DFT-r2SCAN predicts that La₂Pt₄GaSn₃ (P-4m2, #115) has a width of hyperbolic range of 0.00 eV and a mean interband ε2 from 800 to 2500 nm of 33.